{"compound": "SrTa4S8", "space_group": "P-1", "method": "r2SCAN+rVV10", "elastic constant (C45) [GPa]": 0.0, "elastic constant (C46) [GPa]": -1.5, "elastic constant (C56) [GPa]": 0.0}
{"compound": "ScCo2B2", "space_group": "I4/mmm", "method": "DFT (r2SCAN)", "elastic constant (C11) [GPa]": 379, "elastic constant (C12) [GPa]": 142, "elastic constant (C13) [GPa]": 103, "elastic constant (C33) [GPa]": 252, "elastic constant (C44) [GPa]": 147, "elastic constant (C66) [GPa]": 208}
{"compound": "scandium oxyiodide (ScOI)", "space_group": "#12", "method": "r2SCAN+rVV10", "elastic constant (C46) [GPa]": -3.1}
{"compound": "Cr₂Mo₃V₇", "space_group": "#139", "method": "DFT (r2SCAN)", "elastic constant (C11) [GPa]": 229, "elastic constant (C12) [GPa]": 161, "elastic constant (C13) [GPa]": 95.3, "elastic constant (C33) [GPa]": 287, "elastic constant (C44) [GPa]": 40.7, "elastic constant (C66) [GPa]": 111}
{"compound": "CrNiO₃", "space_group": "#2", "method": "r2SCAN+U", "elastic constant (C45) [GPa]": 2.5, "elastic constant (C46) [GPa]": -6.5, "elastic constant (C56) [GPa]": 2.6}
{"compound": "IrGa5", "space_group": "I4/mcm", "method": "DFT (r2SCAN)", "elastic constant (C11) [GPa]": 157, "elastic constant (C12) [GPa]": 45.2, "elastic constant (C13) [GPa]": 80.4, "elastic constant (C33) [GPa]": 280, "elastic constant (C44) [GPa]": 23.8, "elastic constant (C66) [GPa]": 54.1}
{"compound": "Mg₄Ca₈Ba", "space_group": "#139", "method": "DFT (r2SCAN)", "elastic constant (C11) [GPa]": 41.1, "elastic constant (C12) [GPa]": 7.4, "elastic constant (C13) [GPa]": 11.9, "elastic constant (C33) [GPa]": 37.7, "elastic constant (C44) [GPa]": 7.2, "elastic constant (C66) [GPa]": 3.9}
{"compound": "Mn₃Cu₂O₈", "space_group": "#12", "method": "r2SCAN+U", "elastic constant (C44) [GPa]": 91.5, "elastic constant (C55) [GPa]": 71.2, "elastic constant (C66) [GPa]": 51.7, "elastic constant (C15) [GPa]": 31.3, "elastic constant (C25) [GPa]": 3.3, "elastic constant (C35) [GPa]": -20.2}
{"compound": "MgGa4O7", "space_group": "C2/c", "method": "DFT (r2SCAN)", "elastic constant (C46) [GPa]": 15.1}
{"compound": "ZnLa₃Si", "space_group": "#2", "method": "DFT (r2SCAN)", "elastic constant (C44) [GPa]": 16.9, "elastic constant (C55) [GPa]": 18.1, "elastic constant (C66) [GPa]": 17.4, "elastic constant (C14) [GPa]": 5.6, "elastic constant (C15) [GPa]": 2.1, "elastic constant (C16) [GPa]": -3.4}
{"compound": "Sr6NiIr", "space_group": "C2/m", "method": "r2SCAN+rVV10", "elastic constant (C46) [GPa]": -0.2}
{"compound": "CaZrNi2", "space_group": "P4/mmm", "method": "DFT (r2SCAN)", "elastic constant (C11) [GPa]": 145, "elastic constant (C12) [GPa]": 62.7, "elastic constant (C13) [GPa]": 40.3, "elastic constant (C33) [GPa]": 141, "elastic constant (C44) [GPa]": 26.4, "elastic constant (C66) [GPa]": 44.9}
{"compound": "ZrSe₂S", "space_group": "#11", "method": "r2SCAN+rVV10", "elastic constant (C11) [GPa]": 119, "elastic constant (C12) [GPa]": 19.3, "elastic constant (C13) [GPa]": 7.2, "elastic constant (C22) [GPa]": 146, "elastic constant (C23) [GPa]": 17.3, "elastic constant (C33) [GPa]": 51.9}
{"compound": "CaLaCrTiO6", "space_group": "Pc", "method": "r2SCAN+U", "elastic constant (C46) [GPa]": 2.2}
{"compound": "PS2", "space_group": "C2", "method": "r2SCAN+rVV10", "elastic constant (C11) [GPa]": 112, "elastic constant (C12) [GPa]": 22.0, "elastic constant (C13) [GPa]": 10.0, "elastic constant (C22) [GPa]": 24.8, "elastic constant (C23) [GPa]": 5.5, "elastic constant (C33) [GPa]": 22.2}
{"compound": "CaMoO3(SeO3)", "space_group": "P-1", "method": "DFT (r2SCAN)", "elastic constant (C44) [GPa]": 31.5, "elastic constant (C55) [GPa]": 31.5, "elastic constant (C66) [GPa]": 42.6, "elastic constant (C14) [GPa]": 1.0, "elastic constant (C15) [GPa]": 5.0, "elastic constant (C16) [GPa]": -4.6}